We ran transition-state theory on HSE06-D3(BJ)//r2SCAN+rVV10 on the reaction OH* + AcOH → OAc* + H2O (AcOH = acetic acid) on amorphous SiO2 with a methylated surface, used as a model of SiOCH, having 2.8 Si-CH3 and 1.4 OH per square nanometer (1.45 nm² cell, gas at 10 Pa) (remark: r2SCAN+rVV10 missed its lab check on sticking probabilities; a lower, reacted state exists; one patch of a glass that a learned potential made; the slab may have a lower form) and found that its Arrhenius activation energy for reaction from the adsorbed state (250 °C) is 0.82 eV, its log10 of the rate constant from the adsorbed state in s⁻¹ at 250 °C is 3.8, its lg(k_rev/s⁻¹), T = 250 °C is 7.8 and its log10 of the reaction probability at 250 °C is -6.1.
When the reaction Hf(NEtMe)4 → C12H31HfN4* + H* (by C-H scission; Hf(NEtMe)4 = tetrakis(ethylmethylamido)hafnium) at a full inhibitor layer of aniline (bound by aniline → C6H6N* + ½ H2; 1.9 per nm²), less one molecule per cell, on clean (0001) facet of Ru (1.57 nm² cell, gas at 10 Pa) is calculated with transition-state theory on optB88-vdW//r2SCAN+rVV10 (remark: not checked against measurements; with estimated vibrations), the Arrhenius activation energy for reaction from the adsorbed state (250 °C) is 0.62 eV, the log10 of the rate constant from the adsorbed state in s⁻¹ at 250 °C is 7.1, the lg(k_rev/s⁻¹), T = 250 °C is 6.9 and the log10 of the reaction probability at 250 °C is 0.0.
We ran transition-state theory on optB88-vdW//r2SCAN+rVV10 on the reaction MoCl5 → MoCl4* + Cl* at a full inhibitor layer of ethanol (bound by EtOH → C2H5O* + ½ H2; 6.7 per nm²) on bare TiN(100) (1.78 nm² cell, gas at 10 Pa) (remark: not checked against measurements; an unconfirmed saddle; each molecule is taken to wait as the bound ion; the adsorbed precursor is ionized, so this holds only at about one per cell; with estimated vibrations) and found that its Arrhenius activation energy for reaction from the adsorbed state (400 °C) is 1.08 eV, its log10 of the rate constant from the adsorbed state in s⁻¹ at 400 °C is 2.7 and its log10 of the site-normalized forward reaction rate in s⁻¹ at 400 °C, treating the reaction as irreversible is -0.1.
When the reaction N-H* + RuCp2 → N-Ru(C5H5)* + CpH (RuCp2 = bis(cyclopentadienyl)ruthenium) at a full inhibitor layer of acetylacetone (enol) (bound by Hacac + NH2* → C5H7O2* + NH3; 3.4 per nm²) on non-crystalline Si3N4 with 4.3 surface NH2 and 4.3 surface NH per square nanometer (1.16 nm² cell, gas at 10 Pa) is calculated with transition-state theory on ωB97M-V//r2SCAN+rVV10 (remark: not checked against measurements; from a constrained structure, not a true saddle; its edge-sharing tetrahedra may be unusually reactive; one patch of a glass that a learned potential made; the slab has a lower form; with estimated vibrations), the Arrhenius activation energy for reaction from the adsorbed state (250 °C) is 6.44 eV, the log10 of the rate constant from the adsorbed state in s⁻¹ at 250 °C is -50.3 and the log10 of the reaction probability at 250 °C is -60.7.
We ran transition-state theory on rev-vdW-DF2//r2SCAN+rVV10 on the reaction PH3 → PH2* + H* (with the H going to the surface's O) on amorphous HfO2 surface with an OH density of 6.7 nm⁻² (1.19 nm² cell, gas at 10 Pa) (remark: this method missed its lab check on sticking probabilities; one patch of a glass that a learned potential made; other bonds change too) and found that its Arrhenius activation energy for reaction from the adsorbed state (250 °C) is 0.78 eV, its log10 of the rate constant from the adsorbed state in s⁻¹ at 250 °C is 4.0, its lg(k_rev/s⁻¹), T = 250 °C is 11.7 and its log10 of the site-normalized forward reaction rate in s⁻¹ at 250 °C, treating the reaction as irreversible is -2.6.
We ran transition-state theory on r2SCAN+rVV10 on the reaction Mo(PhEt)2 → C16H19Mo* + H* (by C-H scission; Mo(PhEt)2 = bis(ethylbenzene)molybdenum) at a full inhibitor layer of butanethiol (bound by BuSH → C4H9* + S* + ½ H2; 2.7 per nm²) on clean (110) facet of W (1.48 nm² cell, gas at 10 Pa) (remark: not checked against measurements; an unconfirmed saddle; the inhibitors move aside, over an unknown barrier; with estimated vibrations) and found that its Arrhenius activation energy for reaction from the adsorbed state (250 °C) is 1.20 eV, its log10 of the frequency factor for reaction of the adsorbed molecule in s⁻¹ at 250 °C is 11.6, its log10 of the rate constant from the adsorbed state in s⁻¹ at 250 °C is 0.1 and its lg(k_rev/s⁻¹), T = 250 °C is 4.4.
We ran transition-state theory on ωB97M-V//r2SCAN+rVV10 on the reaction O-H* + Ru(tmm)(CO)3 → O-Ru(CO)3(tmm·H)* (Ru(tmm)(CO)3 = tricarbonyl(trimethylenemethane)ruthenium) at a full inhibitor layer of (dimethylamino)trimethylsilane (bound by SiMe3(NMe2) + H* → SiC3H9* + C2H7N; 2.7 per nm²) on amorphous Al2O3 with 7.2 OH per nm² (1.11 nm² cell, gas at 10 Pa) (remark: not checked against measurements; one patch of a glass that a learned potential made; the slab has a lower form; with estimated vibrations) and found that its Arrhenius activation energy for reaction from the adsorbed state (250 °C) is 2.36 eV, its log10 of the rate constant from the adsorbed state in s⁻¹ at 250 °C is -10.8, its lg(k_rev/s⁻¹), T = 250 °C is 4.2 and its log10 of the site-normalized forward reaction rate in s⁻¹ at 250 °C, treating the reaction as irreversible is -18.4.